Simulation summary

[DFT-r2SCAN] Mg4Zr2Ag3AuGa4 [Pm, no. 6]: reflectivity R(λ = 589 nm) = 46.48 %, refractive index n (λ = 589 nm) = 3.371, Im(ñ) at 589 nm = 2.468, refractive index n (λ = 193 nm) = 0.845, Im(ñ) at 193 nm = 1.856
[DFT-r2SCAN] Ni3C [R-3c, no. 167], O at the C position (O(C)), 1 of 8 replaced: unit cell dimension a = 4.564 Å, unit-cell edge length c = 12.82 Å, mean dopant-site bond length (CN = 6) = 1.925 Å, relative change in mean atomic volume = 0.610 %
[PET-OMat-S (machine-learned potential)] BaSrTiMnSe6 [P3m1, no. 156]: enthalpy of formation = -1.2 eV/atom
[DFT-r2SCAN] Sr2Ta2O7 [C2/m, no. 12]: enthalpy of formation = -3.2 eV/atom
[PBEsol+D3] InSbSeTe2 [R-3m, no. 166], 2D form, 1-layer slab (remark: doubtful): CBM depth below vacuum = 4.8 eV
[rev-vdW-DF2] tetragonal scheelite BiVO4 [I41/a], Zr substituting for V, 1 in 4: computed largest Eg near the Fermi energy = 1.808 eV, computed energy gap between occupied and unoccupied states = 0.000 eV
[DFT-r2SCAN] Fe9PtPdNi [Pm, no. 6], neutral Fe vacancy (V(Fe)) (next to 8 Fe, 2 Ni, 1 Pd and 1 Pt), relative to the pure elements, supercell of 24 atoms (remark: doubtful: it includes the strain energy of another functional's geometry): energy of formation = 1.3 eV
[SOGGA] CoAg2Cu [Pmm2, no. 25], Zn at the Cu position (Zn(Cu)), 1 of 8 replaced: average DOS within approximately ±0.4 eV of the Fermi level = 0.936 states/eV per atom, electron spin polarization in an energy window around EF = -66.62 %, net spin magnetic moment per cell = 13.14 μ_B, maximum local spin moment = 1.722 μ_B